First-principles data

Compound; Case; Theory; Remark; Result
α-cristobalite SiO2(101) with 4.9 single silanols per nm²; "O atom (in C5HCuF6O2; bonded to C and Cu; one of 2 alike) of the adsorbed product of the step O-H* + Cu(hfac)2 → O-Cu(hfac)* + Hhfac, coverage 0.61 per nm²"; r2SCAN ΔSCF on r2SCAN+rVV10 geometries; "not checked against measurements; the product may have lower forms"; "ΔBE(O 1s) vs. gas-phase H2O (reference O bonded to 2 H) -1.15 eV; ΔBE_initial(O 1s) vs. O bonded to 2 H in H2O(g) 2.27 eV; O 1s core-level shift minus its initial-state part, relative to O bonded to 2 H in gas-phase H2O -3.42 eV"
Ga-Zn-O in the amorphous phase (Ga:Zn at. ratio 2:1); "O atom (neighbours Ga at 1.80 Å (which has 4 O), Ga at 1.81 Å (4 O), Zn at 1.94 Å (4 O); 2.79 Å from the defect) at an O vacancy (charge +2; the missing O was bonded to 2 Ga and 1 Zn; nearest metals Zn at 2.2 Å, Ga at 2.7 Å, Ga at 3.3 Å, Ga at 3.5 Å and Zn at 3.5 Å)"; r2SCAN ΔSCF; "not checked against measurements; a learned potential made the glass; without the cell's charged background, about 0.2 eV higher per unit of positive charge"; ΔBE(O 1s) relative to the O mean in the defect-free film 0.39 eV
Ga-Zn-O in the amorphous phase (Ga:Zn at. ratio 1:5); "O atom (of a hydroxyl; neighbours Zn at 2.00 Å (which has 3 O), Zn at 2.10 Å (4 O), Zn at 2.20 Å (5 O); H at 0.990 Å; 0.99 Å from the defect) at interstitial H (charge -1; as a hydroxyl; nearest metals Zn at 2.3 Å, Zn at 2.4 Å, Zn at 2.6 Å, Ga at 2.6 Å and Zn at 2.6 Å)"; LAK ΔSCF on r2SCAN geometries; "a learned potential made the glass; metals trap two of the electrons, and in HSE06 such forms are almost never as stable as charge +1; includes a lasting rearrangement of the glass; without the cell's charged background, about 0.2 eV higher per unit of positive charge"; ΔBE(O 1s) relative to the O mean in the defect-free film 0.85 eV
HfO2/SiO2 on Si0.75Ge0.25(001) pseudomorphically strained to Si; "added O atom (bonded to 1 H at 0.96 Å and 1 Si at 1.66 Å with an angle of 117°; 0.8 Å into the amorphous SiO2 from the Si0.75Ge0.25/SiO2 interface at the channel's lower face) at a Si dangling bond (backed by two Ge and one Si) with added OH (charge 0; 0.3 Å into the amorphous SiO2 from the Si0.75Ge0.25/SiO2 interface at the channel's lower face) in a stack"; HSE06 ΔSCF; "atoms' shifts narrowly missed their lab check; one small model of the interface; the alloy is an ordered stand-in"; O 1s CLS vs. the average BE in the interior of the defect-free a-SiO2 layer atop the channel -0.23 eV
amorphous HfO2 on an amorphous InGaZnO4 substrate; "O atom (bonded to 1 H at 0.97 Å, 1 Ga at 1.81 Å and 1 Zn at 2.05 Å; bonded to the added H; 5.9 Å into the amorphous InGaZnO4 from the interface) at an O vacancy with added 2 H (charge +4; 5.5 Å into the amorphous InGaZnO4 from the interface) in a stack"; PBEsol ΔSCF on HSE06 geometries; "atoms' shifts narrowly missed their lab check; one small model of the interface; includes a wider rearrangement of the stack; atoms move off their sites; the passivant doesn't stay bonded at the defect"; "O 1s BE shift (reference: mean peak position inside the amorphous InGaZnO4, defect absent) 1.65 eV; O 1s ΔBE (initial-state part, ref. mean BE inside a-InGaZnO4 without the defect) 0.89 eV; screening contribution to the O 1s binding-energy shift with respect to the average inside the a-InGaZnO4 without the defect 0.76 eV"
In-Ga-O in the amorphous phase (In:Ga at. ratio 2:1); "O atom (of a hydroxyl; neighbours In at 2.24 Å (which has 3 O), In at 2.29 Å (5 O), In at 2.33 Å (7 O); H at 0.994 Å; 0.99 Å from the defect) at interstitial H (charge -1; as a hydroxyl; nearest metals In at 2.6 Å, In at 2.6 Å, In at 2.6 Å, Ga at 2.8 Å and In at 2.9 Å)"; r2SCAN ΔSCF; "a learned potential made the glass; it may ionize in a larger cell; metals trap two of the electrons, and in HSE06 such forms are almost never as stable as charge +1; without the cell's charged background, about 0.2 eV higher per unit of positive charge"; ΔBE(O 1s) relative to the O mean in the defect-free film 0.60 eV
amorphous Ga2O3; "O atom (neighbours Ga at 1.84 Å (which has 4 O), Ga at 1.89 Å (5 O), Ga at 2.13 Å (5 O); 2.47 Å from the defect) at an O vacancy with one H 2.9 Å away (charge -1; as H on metal; the missing O was bonded to 3 Ga; the metals nearest to the vacant site are Ga at 1.3 Å, Ga at 1.6 Å, Ga at 2.6 Å, Ga at 3.5 Å and Ga at 3.5 Å)"; r2SCAN ΔSCF; "not checked against measurements; a learned potential made the glass; metals trap two of the electrons; without the cell's charged background, about 0.2 eV higher per unit of positive charge"; ΔBE(O 1s) relative to the O mean in the defect-free film -1.07 eV
adsorbate-free Pt(111); "O atom (in OH; bonded to H, and to 2 Pt of the surface; donating an H bond to O) of reacted H2O2 (split into 2 × OH (on Pt)), at a coverage of 0.94/nm²"; r2SCAN ΔSCF on r2SCAN+rVV10 geometries; "not checked against measurements; other products may be lower"; "O 1s CLS (ref. O bonded to H and O in gaseous H2O2, work function of the adsorbate-free surface added) -5.27 eV; initial-state part of the O 1s shift (relative to O bonded to H and O in gaseous H2O2, after adding the adsorbate-free surface's work function) 0.11 eV; final-state (screening) part of the O 1s shift (relative to O bonded to H and O in gaseous H2O2, after adding the adsorbate-free surface's work function) -5.38 eV"